Calculated properties

crystal & symmetry & functional & remark & mixing energy relative to Mg$_{3}$Zn$_{2}$STe$_{4}$ and Mg$_{3}$Hg$_{2}$STe$_{4}$ in the R3m structure [meV per atom] \\
\hline
Mg$_{3}$ZnHgSTe$_{4}$ & #8 & PET-MAD-S 1.6+D3(BJ) (machine-learned potential) & doubtful: the cell and its end members may not have kept one structure & -3.831 \\